Simulation summary

In32GeBi30Te (Pmm2); r²SCAN+rVV10; ΔH_f: -0.02 eV atom⁻¹
Sr4Bi6O19 (I23); HSE06; calculated band gap: 1.46 eV